Relaxed structures from a DFT study of Ti at the coincidence interface of Ru(0001) with two sheets of graphene

They can include metastable forms and reference structures, such as a clean host or a free molecule. Learned potentials proposed many of the starting structures, and made any amorphous part.

A periodic cell (C64Ru90Ti), relaxed in r2SCAN+rVV10 with the first 45 atoms held:
155
Lattice="9.4387 2.3355 0 -6.7419 7.0064 0 -5.3935 1.557 21.6788" pbc="T T T"
C 0.652 2.34 15.32
C -6.762 7.011 15.32
C -4.403 7.597 15.32
C -5.752 7.985 15.275
C -1.706 1.754 15.358
C -3.054 2.145 15.386
C -0.696 2.728 15.373
C 3.01 2.925 15.358
C 1.661 3.314 15.373
C -3.391 3.509 15.397
C 5.372 3.507 15.397
C -4.739 3.899 15.386
C 4.023 3.898 15.386
C -5.076 5.262 15.358
C 3.686 5.261 15.397
C -6.424 5.65 15.373
C -4.065 6.236 15.373
C -8.11 7.398 15.373
C -3.393 8.57 15.373
C -1.033 4.089 15.487
C -2.381 4.481 15.474
C 1.326 4.673 15.488
C 2.339 5.649 15.474
C -2.72 5.847 15.488
C 2.005 7.013 15.487
C -2.046 8.182 15.487
C 0.319 8.764 15.488
C -1.033 9.153 15.474
C -0.021 5.062 15.56
C -0.358 6.428 15.624
C -1.71 6.819 15.56
C 0.657 7.403 15.56
Ru -3.054 1.765 18.671
Ru -7.096 4.091 18.667
Ru -4.411 4.089 18.671
Ru -1.71 4.089 18.667
Ru 1.001 4.087 18.668
Ru 3.694 4.088 18.671
Ru -8.449 6.44 18.668
Ru -5.756 6.429 18.675
Ru -3.065 6.421 18.668
Ru -0.358 6.428 18.653
Ru -7.097 8.766 18.675
Ru -4.402 8.759 18.675
Ru -1.707 8.768 18.667
Ru -0.358 0.203 1.174
Ru -1.707 2.54 1.169
Ru 0.992 2.541 1.17
Ru 3.69 2.541 1.174
Ru 6.384 2.54 1.171
Ru -3.052 4.872 1.167
Ru -0.357 4.875 1.188
Ru 2.34 4.873 1.168
Ru 5.038 4.874 1.166
Ru -4.401 7.211 1.172
Ru -1.702 7.21 1.169
Ru 0.992 7.208 1.168
Ru 3.69 7.208 1.173
Ru 0.994 0.983 3.308
Ru -3.05 3.319 3.321
Ru -0.357 3.321 3.308
Ru 2.339 3.32 3.317
Ru 5.038 3.319 3.31
Ru 7.733 3.318 3.305
Ru -4.399 5.651 3.301
Ru -1.701 5.653 3.306
Ru 0.992 5.652 3.306
Ru 3.692 5.651 3.307
Ru -3.052 7.991 3.304
Ru -0.356 7.987 3.321
Ru 2.341 7.989 3.303
Ru -1.703 2.543 5.447
Ru 0.991 2.544 5.44
Ru 3.686 2.544 5.448
Ru 6.386 2.54 5.447
Ru -3.05 4.876 5.443
Ru 2.341 4.872 5.443
Ru 5.043 4.876 5.445
Ru -7.102 7.214 5.435
Ru -4.397 7.207 5.433
Ru -1.7 7.206 5.441
Ru 0.993 7.208 5.438
Ru 3.69 7.207 5.435
Ru -0.353 4.876 5.472
Ru -5.754 7.983 7.548
Ru -1.703 0.984 7.57
Ru -3.032 3.332 7.58
Ru 2.327 3.319 7.577
Ru 5.035 3.31 7.567
Ru -0.367 3.354 7.591
Ru -1.672 5.642 7.601
Ru 0.976 5.635 7.598
Ru -4.405 5.66 7.562
Ru 3.685 5.658 7.564
Ru -3.049 7.991 7.556
Ru -0.352 7.977 7.59
Ru 2.351 7.984 7.557
Ru 0.96 2.525 9.615
Ru 2.367 4.829 9.64
Ru -5.742 4.856 9.636
Ru -3.076 4.889 9.627
Ru 5.041 4.884 9.585
Ru -7.105 7.196 9.613
Ru -4.387 7.233 9.587
Ru -1.699 7.231 9.602
Ru 1.003 7.213 9.601
Ru -0.339 9.546 9.621
Ru 3.694 2.518 9.656
Ru -1.737 2.551 9.662
Ti -0.293 4.942 10.221
C 2.918 2.833 11.846
C 4.933 4.779 11.803
C -5.52 6.525 11.818
C -4.485 7.487 11.828
C -7.199 8.281 11.838
C -4.839 8.866 11.828
C -1.808 1.666 11.867
C 0.561 2.267 11.864
C -3.486 3.419 11.899
C 5.274 3.401 11.868
C 2.554 4.214 11.905
C -3.812 4.779 11.949
C -5.186 5.161 11.86
C 3.565 5.174 11.871
C 3.224 6.542 11.942
C -6.887 6.911 11.856
C -2.483 9.426 11.929
C -0.128 10.005 11.926
C -2.127 3.029 11.957
C -7.897 5.942 12.148
C -3.146 7.098 12.129
C 0.219 3.614 12.192
C 1.216 4.593 12.201
C -2.815 5.742 12.194
C 1.879 6.927 12.175
C -2.143 8.066 12.19
C 0.202 8.661 12.233
C -1.125 3.994 12.261
C -1.471 5.349 12.39
C 0.88 5.949 12.356
C -0.805 7.7 12.394
C -0.466 6.332 12.474
Ru -4.402 2.536 20.722
Ru -1.707 2.54 20.718
Ru -5.753 4.873 20.714
Ru -3.054 4.871 20.716
Ru -0.357 4.874 20.71
Ru 2.341 4.872 20.714
Ru -9.798 7.208 20.716
Ru -7.099 7.206 20.712
Ru -4.404 7.204 20.712
Ru -1.704 7.206 20.71
Ru 0.99 7.207 20.712
Ru -5.75 9.545 20.719
Ru -3.05 9.543 20.717

A periodic cell (C64Ru90Ti), relaxed in r2SCAN+rVV10 with the first 45 atoms held:
155
Lattice="9.4387 2.3355 0 -6.7419 7.0064 0 -5.3935 1.557 21.6788" pbc="T T T"
C 0.652 2.34 15.32
C -6.762 7.011 15.32
C -4.403 7.597 15.32
C -5.752 7.985 15.275
C -1.706 1.754 15.358
C -3.054 2.145 15.386
C -0.696 2.728 15.373
C 3.01 2.925 15.358
C 1.661 3.314 15.373
C -3.391 3.509 15.397
C 5.372 3.507 15.397
C -4.739 3.899 15.386
C 4.023 3.898 15.386
C -5.076 5.262 15.358
C 3.686 5.261 15.397
C -6.424 5.65 15.373
C -4.065 6.236 15.373
C -8.11 7.398 15.373
C -3.393 8.57 15.373
C -1.033 4.089 15.487
C -2.381 4.481 15.474
C 1.326 4.673 15.488
C 2.339 5.649 15.474
C -2.72 5.847 15.488
C 2.005 7.013 15.487
C -2.046 8.182 15.487
C 0.319 8.764 15.488
C -1.033 9.153 15.474
C -0.021 5.062 15.56
C -0.358 6.428 15.624
C -1.71 6.819 15.56
C 0.657 7.403 15.56
Ru -3.054 1.765 18.671
Ru -7.096 4.091 18.667
Ru -4.411 4.089 18.671
Ru -1.71 4.089 18.667
Ru 1.001 4.087 18.668
Ru 3.694 4.088 18.671
Ru -8.449 6.44 18.668
Ru -5.756 6.429 18.675
Ru -3.065 6.421 18.668
Ru -0.358 6.428 18.653
Ru -7.097 8.766 18.675
Ru -4.402 8.759 18.675
Ru -1.707 8.768 18.667
Ru -0.358 0.201 1.171
Ru -1.706 2.536 1.173
Ru 0.99 2.537 1.171
Ru 3.686 2.538 1.173
Ru 6.381 2.538 1.162
Ru -3.055 4.87 1.162
Ru -0.361 4.874 1.165
Ru 2.34 4.874 1.162
Ru 5.035 4.872 1.16
Ru -4.403 7.208 1.171
Ru -1.704 7.21 1.165
Ru 0.99 7.205 1.164
Ru 3.688 7.209 1.173
Ru 0.99 0.98 3.326
Ru -3.055 3.314 3.299
Ru -0.363 3.316 3.291
Ru 2.342 3.319 3.289
Ru 5.034 3.317 3.299
Ru 7.728 3.316 3.289
Ru -4.401 5.647 3.289
Ru 0.991 5.649 3.295
Ru -1.708 5.651 3.295
Ru 3.689 5.652 3.299
Ru -3.052 7.991 3.291
Ru -0.357 7.988 3.295
Ru 2.342 7.982 3.291
Ru -1.702 2.531 5.439
Ru 0.993 2.543 5.422
Ru 3.68 2.535 5.438
Ru 6.383 2.539 5.432
Ru -3.058 4.871 5.432
Ru -0.359 4.87 5.431
Ru 2.341 4.871 5.431
Ru 5.035 4.872 5.43
Ru -7.107 7.207 5.422
Ru -4.4 7.202 5.422
Ru -1.709 7.209 5.431
Ru 0.993 7.208 5.431
Ru 3.689 7.215 5.438
Ru -1.72 0.988 7.564
Ru -3.041 3.319 7.566
Ru -0.375 3.322 7.559
Ru 2.355 3.322 7.564
Ru 5.032 3.3 7.566
Ru -4.405 5.632 7.564
Ru 0.992 5.647 7.574
Ru -1.709 5.65 7.574
Ru 3.676 5.66 7.566
Ti -5.751 7.986 7.644
Ru -3.039 7.997 7.56
Ru -0.356 7.988 7.574
Ru 2.342 7.966 7.56
Ru -1.705 2.544 9.65
Ru 0.97 2.563 9.628
Ru -3.064 4.877 9.625
Ru -0.361 4.884 9.586
Ru 2.338 4.859 9.626
Ru 5.035 4.871 9.575
Ru -7.113 7.174 9.629
Ru -4.369 7.211 9.628
Ru -1.692 7.203 9.586
Ru 0.981 7.197 9.585
Ru -0.347 9.548 9.626
Ru 3.693 2.531 9.65
Ru -5.757 4.868 9.65
C -4.401 2.529 11.799
C -1.705 1.754 11.878
C 0.66 2.358 11.904
C 3.02 2.917 11.879
C -3.375 3.513 11.899
C 5.378 3.484 11.9
C -5.078 5.25 11.881
C 3.673 5.26 11.905
C -5.414 6.616 11.872
C -6.782 6.996 11.907
C -4.381 7.574 11.904
C -7.096 8.369 11.87
C -4.737 8.95 11.87
C -2.018 3.127 11.972
C -6.109 4.293 11.98
C 2.657 4.301 11.968
C -3.698 4.873 11.965
C -9.464 7.754 11.964
C -2.377 9.508 11.974
C 0.326 3.711 12.22
C -7.787 6.03 12.222
C -3.042 7.187 12.217
C -1.015 4.097 12.269
C 1.328 4.682 12.291
C -2.703 5.833 12.286
C 1.989 7.011 12.275
C -2.037 8.155 12.268
C 0.31 8.748 12.288
C -1.363 5.444 12.475
C 0.995 6.036 12.479
C -0.697 7.783 12.475
C -0.355 6.421 12.593
Ru -4.403 2.536 20.726
Ru -1.708 2.539 20.712
Ru -5.755 4.869 20.712
Ru -3.055 4.869 20.709
Ru -0.359 4.873 20.708
Ru 2.34 4.872 20.709
Ru -9.799 7.208 20.709
Ru -7.102 7.207 20.713
Ru -4.402 7.205 20.713
Ru -1.705 7.207 20.708
Ru 0.989 7.205 20.708
Ru -5.751 9.544 20.713
Ru -3.051 9.541 20.712

A slab (C64Ru90Ti), relaxed in r2SCAN+rVV10 with the first 45 atoms held:
155
Lattice="9.4387 2.3355 0 -6.7419 7.0064 0 0 0 32.23" pbc="T T F"
C 0.99 0.979 9.718
C 2.339 0.591 9.763
C 3.349 1.564 9.815
C 0.652 2.34 9.763
C 9.419 2.34 9.763
C -0.696 2.728 9.815
C 8.071 2.727 9.815
C 3.01 2.925 9.8
C 1.661 3.314 9.815
C 5.372 3.507 9.839
C 4.023 3.898 9.829
C 7.733 4.089 9.8
C 6.385 4.48 9.829
C 3.686 5.261 9.839
C 6.048 5.844 9.839
C -4.065 6.236 9.815
C 4.7 6.234 9.829
C 4.363 7.597 9.8
C 3.015 7.985 9.815
C 4.696 1.176 9.93
C 7.061 1.758 9.931
C 5.709 2.147 9.916
C -1.033 4.089 9.93
C -2.381 4.481 9.916
C 1.326 4.673 9.931
C 2.339 5.649 9.916
C -2.72 5.847 9.931
C 2.005 7.013 9.93
C -0.021 5.062 10.002
C -1.71 6.819 10.002
C 0.657 7.403 10.002
C -0.358 6.428 10.066
Ru -0.355 1.76 13.117
Ru 2.34 1.753 13.117
Ru 5.035 1.762 13.11
Ru -1.71 4.089 13.11
Ru 1.001 4.087 13.111
Ru 3.694 4.088 13.114
Ru 6.385 4.1 13.114
Ru -5.756 6.429 13.117
Ru -3.065 6.421 13.111
Ru -0.358 6.428 13.096
Ru 2.343 6.426 13.11
Ru 5.028 6.424 13.114
Ru 0.99 8.775 13.111
C -0.285 1.31 6.476
C -1.633 1.699 6.487
C 2.075 1.893 6.476
C 0.727 2.283 6.477
C 4.435 2.477 6.497
C 3.086 2.866 6.488
C -1.97 3.061 6.496
C 6.794 3.061 6.497
C -3.318 3.45 6.497
C 5.446 3.45 6.498
C 0.39 3.645 6.496
C -0.959 4.034 6.506
C 2.749 4.229 6.495
C 1.401 4.618 6.506
C -3.656 4.813 6.497
C 5.109 4.813 6.495
C -5.004 5.202 6.488
C 3.761 5.202 6.497
C -1.296 5.397 6.52
C -2.644 5.786 6.508
C 1.064 5.981 6.519
C -0.285 6.37 6.527
C -5.341 6.564 6.477
C 3.423 6.564 6.496
C -6.689 6.954 6.477
C 2.075 6.954 6.506
C -2.981 7.148 6.5
C -4.33 7.537 6.479
C -0.622 7.732 6.521
C -1.97 8.121 6.509
C 1.738 8.316 6.498
C 0.39 8.705 6.507
Ru -0.357 4.872 15.15
Ru -1.707 2.537 15.159
Ru 0.993 2.536 15.156
Ru 3.691 2.535 15.16
Ru 6.383 2.536 15.158
Ru 9.082 2.534 15.154
Ru -3.056 4.869 15.157
Ru 2.341 4.87 15.157
Ru 5.037 4.87 15.164
Ru -4.405 7.202 15.154
Ru -1.704 7.205 15.151
Ru 0.99 7.205 15.152
Ru 3.686 7.206 15.157
Ru -0.357 1.756 17.287
Ru 2.337 1.756 17.288
Ru 5.037 1.754 17.286
Ru -1.706 4.093 17.287
Ru 0.989 4.092 17.286
Ru 3.685 4.091 17.289
Ru 6.385 4.092 17.288
Ru -5.752 6.427 17.306
Ru -3.054 6.426 17.286
Ru -0.358 6.427 17.283
Ru 2.336 6.428 17.286
Ru 5.036 6.429 17.29
Ru 0.99 8.76 17.286
Ru -1.707 2.537 19.42
Ru 0.99 2.533 19.428
Ru 3.688 2.536 19.42
Ru 6.381 2.533 19.42
Ru 9.08 2.533 19.421
Ru -3.055 4.87 19.429
Ru -0.358 4.869 19.424
Ru 2.336 4.867 19.42
Ru 5.037 4.867 19.42
Ru -4.404 7.204 19.421
Ru -1.704 7.203 19.42
Ru 0.99 7.204 19.429
Ru 3.687 7.205 19.422
Ru 2.334 1.76 21.549
Ru 5.041 6.43 21.549
Ru 0.99 8.757 21.549
Ru -0.354 1.759 21.55
Ru 5.032 1.754 21.556
Ru -1.711 4.097 21.563
Ru 0.988 4.085 21.563
Ru 3.687 4.096 21.556
Ru 6.388 4.09 21.556
Ru -5.752 6.427 21.575
Ru -3.055 6.422 21.55
Ru -0.351 6.429 21.563
Ru 2.334 6.43 21.55
Ru -1.706 2.54 23.686
Ru 0.992 2.523 23.701
Ru 3.69 2.537 23.678
Ru 6.382 2.535 23.678
Ru 9.092 2.531 23.691
Ru -3.064 4.876 23.702
Ru -0.357 4.87 23.693
Ru 2.336 4.867 23.685
Ru 5.037 4.868 23.678
Ru -4.41 7.199 23.69
Ru -1.7 7.204 23.685
Ru 1.001 7.212 23.702
Ru 3.686 7.217 23.691
Ru 5.035 1.735 25.725
Ru -0.371 1.793 25.737
Ru 2.362 1.795 25.735
Ru -1.723 4.086 25.745
Ru 1.005 4.08 25.744
Ru 3.67 4.104 25.725
Ru 6.403 4.103 25.725
Ru -3.015 6.422 25.737
Ru -0.353 6.446 25.745
Ru 2.314 6.397 25.737
Ru 5.057 6.391 25.735
Ru 0.947 8.765 25.736
Ti -5.75 6.427 25.855

A slab (C64Ru90Ti), relaxed in r2SCAN+rVV10 with the first 45 atoms held:
155
Lattice="9.4387 2.3355 0 -6.7419 7.0064 0 0 0 32.23" pbc="T T F"
C 0.99 0.979 9.718
C 2.339 0.591 9.763
C 3.349 1.564 9.815
C 0.652 2.34 9.763
C 9.419 2.34 9.763
C -0.696 2.728 9.815
C 8.071 2.727 9.815
C 3.01 2.925 9.8
C 1.661 3.314 9.815
C 5.372 3.507 9.839
C 4.023 3.898 9.829
C 7.733 4.089 9.8
C 6.385 4.48 9.829
C 3.686 5.261 9.839
C 6.048 5.844 9.839
C -4.065 6.236 9.815
C 4.7 6.234 9.829
C 4.363 7.597 9.8
C 3.015 7.985 9.815
C 4.696 1.176 9.93
C 7.061 1.758 9.931
C 5.709 2.147 9.916
C -1.033 4.089 9.93
C -2.381 4.481 9.916
C 1.326 4.673 9.931
C 2.339 5.649 9.916
C -2.72 5.847 9.931
C 2.005 7.013 9.93
C -0.021 5.062 10.002
C -1.71 6.819 10.002
C 0.657 7.403 10.002
C -0.358 6.428 10.066
Ru -0.355 1.76 13.117
Ru 2.34 1.753 13.117
Ru 5.035 1.762 13.11
Ru -1.71 4.089 13.11
Ru 1.001 4.087 13.111
Ru 3.694 4.088 13.114
Ru 6.385 4.1 13.114
Ru -5.756 6.429 13.117
Ru -3.065 6.421 13.111
Ru -0.358 6.428 13.096
Ru 2.343 6.426 13.11
Ru 5.028 6.424 13.114
Ru 0.99 8.775 13.111
C -0.273 1.322 6.475
C -1.621 1.711 6.486
C 2.087 1.906 6.476
C 0.739 2.295 6.476
C 4.446 2.49 6.497
C 3.098 2.879 6.487
C -1.958 3.073 6.495
C 6.806 3.073 6.495
C -3.307 3.463 6.496
C 5.458 3.463 6.497
C 0.401 3.657 6.496
C -0.947 4.046 6.505
C 2.761 4.241 6.495
C 1.413 4.63 6.505
C -3.644 4.825 6.496
C 5.121 4.825 6.494
C -4.992 5.214 6.487
C 3.772 5.214 6.496
C -1.284 5.409 6.519
C -2.633 5.798 6.507
C 1.076 5.993 6.518
C -0.273 6.382 6.526
C -5.329 6.577 6.476
C 3.435 6.577 6.495
C -6.678 6.966 6.476
C 2.087 6.966 6.505
C -2.97 7.16 6.499
C -4.318 7.55 6.478
C -0.61 7.744 6.52
C -1.958 8.133 6.508
C 1.75 8.328 6.497
C 0.402 8.717 6.506
Ru -0.356 4.873 15.149
Ru 0.989 7.204 15.149
Ru -1.706 2.537 15.158
Ru 0.994 2.536 15.154
Ru 3.689 2.534 15.157
Ru 6.384 2.536 15.157
Ru 9.079 2.535 15.156
Ru -3.057 4.869 15.16
Ru 2.341 4.87 15.163
Ru 5.035 4.871 15.161
Ru -4.401 7.205 15.159
Ru -1.704 7.203 15.154
Ru 3.686 7.203 15.157
Ru -0.358 1.755 17.287
Ru 2.339 1.758 17.296
Ru 5.037 1.753 17.285
Ru -1.707 4.093 17.286
Ru 0.99 4.093 17.291
Ru 3.686 4.092 17.294
Ru 6.386 4.092 17.288
Ru -5.752 6.428 17.287
Ru -3.053 6.427 17.288
Ru -0.356 6.426 17.292
Ru 2.337 6.427 17.292
Ru 5.033 6.427 17.298
Ru 0.988 8.762 17.285
Ru -1.705 2.534 19.42
Ru 0.99 2.528 19.416
Ru 3.688 2.528 19.418
Ru 6.383 2.535 19.421
Ru 9.079 2.532 19.419
Ru -3.057 4.87 19.425
Ru -0.363 4.872 19.417
Ru 2.338 4.868 19.449
Ru 5.04 4.872 19.418
Ru -4.402 7.205 19.424
Ru -1.706 7.202 19.424
Ru 0.985 7.207 19.417
Ru 3.691 7.207 19.417
Ru 0.982 4.089 21.539
Ru 3.694 4.086 21.54
Ru 2.34 6.435 21.539
Ru -0.357 1.753 21.561
Ru 2.338 1.767 21.563
Ru 5.035 1.758 21.559
Ru -1.704 4.092 21.56
Ru 6.386 4.094 21.562
Ru -5.753 6.426 21.559
Ru -3.054 6.427 21.563
Ru -0.348 6.422 21.563
Ru 5.026 6.422 21.563
Ru 0.988 8.763 21.562
Ru -1.702 2.536 23.699
Ru 0.989 2.52 23.699
Ru 3.684 2.519 23.697
Ru 6.383 2.537 23.699
Ru 9.081 2.532 23.699
Ru -3.054 4.865 23.691
Ru -0.369 4.882 23.697
Ru 5.051 4.876 23.699
Ru -4.406 7.209 23.691
Ru -1.7 7.208 23.692
Ru 0.98 7.216 23.699
Ru 3.704 7.211 23.697
Ti 2.34 4.87 23.758
Ru -0.351 1.75 25.741
Ru 5.033 1.745 25.741
Ru 2.336 1.755 25.733
Ru -1.714 4.101 25.741
Ru 6.388 4.102 25.741
Ru -5.74 6.432 25.741
Ru -3.054 6.428 25.735
Ru -0.357 6.432 25.734
Ru 5.039 6.426 25.734
Ru 0.982 8.762 25.742
Ru 0.979 4.087 25.754
Ru 3.699 4.084 25.754
Ru 2.341 6.441 25.754

A slab (C64Ru91Ti), relaxed in r2SCAN+rVV10 with the first 45 atoms held:
156
Lattice="9.4387 2.3355 0 -6.7419 7.0064 0 0 0 32.23" pbc="T T F"
C 0.99 0.979 9.718
C 2.339 0.591 9.763
C 3.349 1.564 9.815
C 0.652 2.34 9.763
C 9.419 2.34 9.763
C -0.696 2.728 9.815
C 8.071 2.727 9.815
C 3.01 2.925 9.8
C 1.661 3.314 9.815
C 5.372 3.507 9.839
C 4.023 3.898 9.829
C 7.733 4.089 9.8
C 6.385 4.48 9.829
C 3.686 5.261 9.839
C 6.048 5.844 9.839
C -4.065 6.236 9.815
C 4.7 6.234 9.829
C 4.363 7.597 9.8
C 3.015 7.985 9.815
C 4.696 1.176 9.93
C 7.061 1.758 9.931
C 5.709 2.147 9.916
C -1.033 4.089 9.93
C -2.381 4.481 9.916
C 1.326 4.673 9.931
C 2.339 5.649 9.916
C -2.72 5.847 9.931
C 2.005 7.013 9.93
C -0.021 5.062 10.002
C -1.71 6.819 10.002
C 0.657 7.403 10.002
C -0.358 6.428 10.066
Ru -0.355 1.76 13.117
Ru 2.34 1.753 13.117
Ru 5.035 1.762 13.11
Ru -1.71 4.089 13.11
Ru 1.001 4.087 13.111
Ru 3.694 4.088 13.114
Ru 6.385 4.1 13.114
Ru -5.756 6.429 13.117
Ru -3.065 6.421 13.111
Ru -0.358 6.428 13.096
Ru 2.343 6.426 13.11
Ru 5.028 6.424 13.114
Ru 0.99 8.775 13.111
Ti 0.601 7.454 4.834
C -0.048 0.087 6.495
C 2.304 0.661 6.489
C 4.653 1.247 6.55
C -0.391 1.44 6.471
C -1.747 1.832 6.478
C 7.013 1.835 6.544
C 1.966 2.022 6.477
C 0.62 2.41 6.471
C 4.323 2.608 6.512
C 2.977 2.993 6.492
C -2.084 3.193 6.486
C 6.68 3.207 6.496
C -3.43 3.581 6.495
C 5.336 3.586 6.506
C 0.283 3.771 6.497
C -1.073 4.163 6.506
C 2.639 4.353 6.511
C 1.294 4.731 6.518
C -3.768 4.942 6.507
C 4.997 4.946 6.496
C -5.112 5.333 6.516
C 3.651 5.331 6.516
C -1.416 5.516 6.542
C -2.759 5.912 6.534
C -5.447 6.697 6.501
C 3.321 6.692 6.541
C -3.094 7.277 6.527
C 0.961 6.103 6.57
C -0.407 6.499 6.607
C 1.976 7.083 6.64
C 1.64 8.447 6.568
C -0.742 7.863 6.652
Ru -1.706 2.537 15.158
Ru 0.993 2.536 15.156
Ru 3.69 2.534 15.158
Ru 6.384 2.536 15.157
Ru 9.079 2.535 15.156
Ru -3.055 4.869 15.157
Ru -0.357 4.872 15.151
Ru 2.341 4.87 15.157
Ru 5.036 4.87 15.163
Ru -4.402 7.203 15.156
Ru -1.704 7.204 15.151
Ru 0.989 7.205 15.151
Ru 3.686 7.204 15.158
Ru -0.358 1.757 17.289
Ru 2.339 1.756 17.288
Ru 5.036 1.754 17.287
Ru -1.706 4.093 17.287
Ru 0.989 4.093 17.287
Ru 3.686 4.091 17.29
Ru 6.384 4.091 17.29
Ru -5.752 6.427 17.289
Ru -3.054 6.427 17.287
Ru -0.358 6.427 17.284
Ru 2.337 6.427 17.287
Ru 5.035 6.428 17.29
Ru 0.989 8.761 17.287
Ru -1.707 2.534 19.422
Ru 0.99 2.534 19.421
Ru 3.687 2.533 19.422
Ru 6.384 2.533 19.422
Ru 9.08 2.533 19.421
Ru -3.055 4.869 19.422
Ru -0.358 4.869 19.422
Ru 2.338 4.869 19.422
Ru 5.035 4.869 19.423
Ru -4.403 7.204 19.421
Ru -1.706 7.204 19.422
Ru 0.99 7.204 19.422
Ru 3.686 7.204 19.422
Ru -0.358 1.756 21.559
Ru 2.338 1.756 21.559
Ru 5.035 1.756 21.559
Ru -1.706 4.092 21.559
Ru 0.99 4.091 21.559
Ru 3.687 4.091 21.559
Ru 6.384 4.092 21.559
Ru -5.752 6.427 21.559
Ru -3.055 6.427 21.559
Ru -0.358 6.427 21.559
Ru 2.338 6.427 21.559
Ru 5.035 6.427 21.559
Ru 0.99 8.763 21.559
Ru -1.705 2.535 23.689
Ru 0.991 2.535 23.689
Ru 3.688 2.535 23.689
Ru 6.385 2.534 23.689
Ru 9.082 2.535 23.689
Ru -3.054 4.87 23.689
Ru -0.357 4.87 23.689
Ru 2.34 4.87 23.689
Ru 5.036 4.87 23.689
Ru -4.402 7.205 23.689
Ru -1.705 7.205 23.689
Ru 0.991 7.205 23.689
Ru 3.688 7.206 23.689
Ru -0.358 1.757 25.733
Ru 2.339 1.757 25.733
Ru 5.036 1.757 25.733
Ru -1.706 4.093 25.733
Ru 0.991 4.093 25.734
Ru 3.688 4.093 25.733
Ru 6.384 4.093 25.733
Ru -5.751 6.428 25.734
Ru -3.054 6.428 25.734
Ru -0.358 6.428 25.734
Ru 2.339 6.428 25.734
Ru 5.036 6.428 25.733
Ru 0.991 8.764 25.734

A slab (C64Ru91Ti), relaxed in r2SCAN+rVV10 with the first 45 atoms held:
156
Lattice="9.4387 2.3355 0 -6.7419 7.0064 0 0 0 32.23" pbc="T T F"
C 0.99 0.979 9.718
C 2.339 0.591 9.763
C 3.349 1.564 9.815
C 0.652 2.34 9.763
C 9.419 2.34 9.763
C -0.696 2.728 9.815
C 8.071 2.727 9.815
C 3.01 2.925 9.8
C 1.661 3.314 9.815
C 5.372 3.507 9.839
C 4.023 3.898 9.829
C 7.733 4.089 9.8
C 6.385 4.48 9.829
C 3.686 5.261 9.839
C 6.048 5.844 9.839
C -4.065 6.236 9.815
C 4.7 6.234 9.829
C 4.363 7.597 9.8
C 3.015 7.985 9.815
C 4.696 1.176 9.93
C 7.061 1.758 9.931
C 5.709 2.147 9.916
C -1.033 4.089 9.93
C -2.381 4.481 9.916
C 1.326 4.673 9.931
C 2.339 5.649 9.916
C -2.72 5.847 9.931
C 2.005 7.013 9.93
C -0.021 5.062 10.002
C -1.71 6.819 10.002
C 0.657 7.403 10.002
C -0.358 6.428 10.066
Ru -0.355 1.76 13.117
Ru 2.34 1.753 13.117
Ru 5.035 1.762 13.11
Ru -1.71 4.089 13.11
Ru 1.001 4.087 13.111
Ru 3.694 4.088 13.114
Ru 6.385 4.1 13.114
Ru -5.756 6.429 13.117
Ru -3.065 6.421 13.111
Ru -0.358 6.428 13.096
Ru 2.343 6.426 13.11
Ru 5.028 6.424 13.114
Ru 0.99 8.775 13.111
Ti -4.052 6.273 4.787
C -0.047 0.058 6.503
C 2.32 0.646 6.478
C 4.69 1.231 6.534
C -0.376 1.418 6.475
C -1.722 1.803 6.482
C 7.042 1.806 6.523
C 1.981 2.019 6.459
C 0.639 2.397 6.468
C 4.347 2.586 6.492
C 2.993 2.979 6.475
C -2.06 3.163 6.495
C 6.706 3.167 6.495
C -3.404 3.541 6.49
C 5.358 3.555 6.488
C 0.3 3.757 6.492
C -1.047 4.142 6.513
C 2.658 4.34 6.486
C 1.311 4.728 6.505
C -3.742 4.914 6.514
C 5.023 4.916 6.486
C 3.669 5.309 6.495
C 0.974 6.089 6.537
C 3.325 6.664 6.52
C 1.982 7.06 6.537
C 1.645 8.424 6.527
C -5.106 5.309 6.57
C -1.376 5.501 6.557
C -2.724 5.897 6.614
C -0.371 6.478 6.563
C -5.441 6.669 6.567
C -3.06 7.258 6.588
C -0.708 7.842 6.554
Ru -1.706 2.537 15.158
Ru 0.993 2.536 15.156
Ru 3.69 2.534 15.158
Ru 6.384 2.536 15.157
Ru 9.079 2.535 15.156
Ru -3.055 4.869 15.157
Ru -0.357 4.872 15.151
Ru 2.341 4.87 15.157
Ru 5.036 4.87 15.163
Ru -4.402 7.204 15.156
Ru -1.704 7.204 15.151
Ru 0.989 7.205 15.151
Ru 3.686 7.204 15.159
Ru -0.358 1.757 17.289
Ru 2.339 1.756 17.288
Ru 5.036 1.754 17.287
Ru -1.706 4.093 17.287
Ru 0.989 4.093 17.287
Ru 3.686 4.091 17.29
Ru 6.384 4.091 17.29
Ru -5.752 6.427 17.289
Ru -3.054 6.427 17.287
Ru -0.358 6.427 17.284
Ru 2.337 6.427 17.287
Ru 5.035 6.428 17.29
Ru 0.989 8.761 17.287
Ru -1.707 2.534 19.422
Ru 0.99 2.534 19.421
Ru 3.687 2.533 19.422
Ru 6.384 2.533 19.422
Ru 9.08 2.533 19.421
Ru -3.055 4.869 19.422
Ru -0.358 4.869 19.422
Ru 2.338 4.869 19.422
Ru 5.035 4.869 19.423
Ru -4.403 7.204 19.421
Ru -1.706 7.204 19.422
Ru 0.99 7.204 19.422
Ru 3.686 7.204 19.422
Ru -0.358 1.756 21.559
Ru 2.338 1.756 21.559
Ru 5.035 1.756 21.559
Ru -1.706 4.092 21.559
Ru 0.99 4.091 21.559
Ru 3.687 4.091 21.559
Ru 6.384 4.092 21.559
Ru -5.752 6.427 21.559
Ru -3.055 6.427 21.559
Ru -0.358 6.427 21.559
Ru 2.338 6.427 21.559
Ru 5.035 6.427 21.559
Ru 0.99 8.763 21.559
Ru -1.705 2.535 23.689
Ru 0.991 2.535 23.689
Ru 3.688 2.535 23.689
Ru 6.385 2.534 23.689
Ru 9.082 2.535 23.689
Ru -3.054 4.87 23.689
Ru -0.357 4.87 23.689
Ru 2.34 4.87 23.689
Ru 5.036 4.87 23.689
Ru -4.402 7.205 23.689
Ru -1.705 7.205 23.689
Ru 0.991 7.206 23.689
Ru 3.688 7.206 23.689
Ru -0.358 1.757 25.733
Ru 2.339 1.757 25.733
Ru 5.036 1.757 25.733
Ru -1.706 4.093 25.734
Ru 0.991 4.093 25.734
Ru 3.688 4.093 25.733
Ru 6.384 4.093 25.733
Ru -5.751 6.428 25.734
Ru -3.054 6.428 25.734
Ru -0.358 6.428 25.734
Ru 2.339 6.428 25.734
Ru 5.036 6.428 25.733
Ru 0.991 8.764 25.734
